Calculated properties

Calculations on CdAs₂ (I4₁22, #98) (-1.5% (110) biaxial strain) with PET-OMat-S (machine-learned potential) yield a volume of 26.1 Å^3/atom.

Calculations on Hf₂V₂C₃N (Pmmm, #47) with PET-OMAD-S (machine-learned potential) yield a compression modulus of 262 GPa.

With r²SCAN+D4, we obtain for RbKAuAs (Ama2, #40) a CBM effective mass of 0.36 mₑ.

Calculations on L12 Pt3Cu (Pm-3m) with hybrid DFT (HSE06) yield a highest Γ-point phonon frequency of the simulation cell of 221.2 1/cm.